{"compound": "InTiPt6", "space_group": "P4/mmm", "method": "r2SCAN", "density of states within about 0.2 eV of the Fermi level [states/eV per atom]": 0.508}
{"compound": "tetragonal VAu", "space_group": "P4/nmm", "system": "pressurized to 16 GPa", "method": "HSE06", "density of states within about 0.2 eV of the Fermi level [states/eV per atom]": 0.410, "spin polarisation near the Fermi level [%]": 24.22, "largest spin moment on one atom [μB]": 0.876}
{"compound": "cubic KBaV2O6", "space_group": "Fm-3m", "method": "LDA", "density of states within about 0.2 eV of the Fermi level [states/eV per atom]": 0.219}
{"compound": "cubic MgAg4Sn", "space_group": "F-43m", "method": "OFR2", "density of states within about 0.2 eV of the Fermi level [states/eV per atom]": 0.165}
{"compound": "InPt2Te3", "space_group": "P-3m1", "method": "r2SCAN", "density of states within about 0.2 eV of the Fermi level [states/eV per atom]": 0.410, "Drude plasma energy (mean over directions) [eV]": 5.915, "Drude plasma energy (in the basal plane) [eV]": 6.124, "Drude plasma energy (along c) [eV]": 5.473, "resistivity times mean free path, ρλ (mean over directions) [10⁻¹⁶ Ω m²]": 13.20, "resistivity times mean free path, ρλ (in the basal plane) [10⁻¹⁶ Ω m²]": 12.21}
{"compound": "trigonal ZrWNb2N4", "space_group": "P3m1", "method": "PBEsol", "density of states within about 0.2 eV of the Fermi level [states/eV per atom]": 0.402, "shear modulus (Hill average) [GPa]": 172.9, "Young's modulus (Hill average) [GPa]": 441.1, "elastic constant C11 [GPa]": 571.7, "elastic constant C12 [GPa]": 223.1, "elastic constant C13 [GPa]": 200.0}
{"compound": "tetragonal CoPdSn4", "space_group": "P4/mmm", "method": "HSE06", "density of states within about 0.2 eV of the Fermi level [states/eV per atom]": 0.329}
{"compound": "tetragonal Sr3Zn", "space_group": "P4/mmm", "method": "PBEsol", "density of states within about 0.2 eV of the Fermi level [states/eV per atom]": 0.906, "mean Fermi velocity [10⁵ m/s]": 3.481, "Drude plasma energy (mean over directions) [eV]": 3.171, "Drude plasma energy (in the basal plane) [eV]": 3.063, "Drude plasma energy (along c) [eV]": 3.376, "resistivity times mean free path, ρλ (mean over directions) [10⁻¹⁶ Ω m²]": 23.49}
{"compound": "NbNiCo4", "space_group": "F-43m", "system": "on the lattice of NbIrCo4", "method": "HSE06", "density of states within about 0.2 eV of the Fermi level [states/eV per atom]": 0.649, "spin polarisation near the Fermi level [%]": -57.06, "largest spin moment on one atom [μB]": 2.146}
{"compound": "V2Ta3", "space_group": "R-3m", "method": "r2SCAN", "density of states within about 0.2 eV of the Fermi level [states/eV per atom]": 1.463, "Drude plasma energy (mean over directions) [eV]": 6.040, "Drude plasma energy (in the basal plane) [eV]": 6.017, "Drude plasma energy (along c) [eV]": 6.085, "resistivity times mean free path, ρλ (mean over directions) [10⁻¹⁶ Ω m²]": 5.911, "resistivity times mean free path, ρλ (in the basal plane) [10⁻¹⁶ Ω m²]": 6.065}
{"compound": "Li5AgCu4", "space_group": "Cmmm", "system": "-2.25% uniaxial strain along [100]", "method": "r2SCAN", "density of states within about 0.2 eV of the Fermi level [states/eV per atom]": 0.292, "uniaxial stress, positive in tension [GPa]": -1.632}
{"compound": "trigonal Ni2Ga2Sn", "space_group": "P-3m1", "system": "-4.5% (0001) biaxial strain, out-of-plane dimension fixed", "method": "r2SCAN-L", "density of states within about 0.2 eV of the Fermi level [states/eV per atom]": 0.242, "energy relative to the unstrained cell [meV/atom]": 58.92, "mean in-plane stress, positive in tension [GPa]": -14.41}
{"compound": "trigonal Al3BP3Sb", "space_group": "P3m1", "system": "pressurized to 4 GPa", "method": "PBEsol", "density of states within about 0.2 eV of the Fermi level [states/eV per atom]": 0.157}
{"compound": "trigonal TiMoS2Te2", "space_group": "P3m1", "method": "rev-vdW-DF2", "density of states within about 0.2 eV of the Fermi level [states/eV per atom]": 0.384}
{"compound": "MnFe2In", "space_group": "Fm-3m", "method": "MS-B86bl", "remark": "not the ground state", "density of states within about 0.2 eV of the Fermi level [states/eV per atom]": 1.010, "mean Fermi velocity [10⁵ m/s]": 2.523, "spin polarisation near the Fermi level [%]": -46.39, "largest spin moment on one atom [μB]": 2.788}
{"compound": "orthorhombic TiTaNbMo3", "space_group": "Cmm2", "method": "HSE06", "density of states within about 0.2 eV of the Fermi level [states/eV per atom]": 0.743}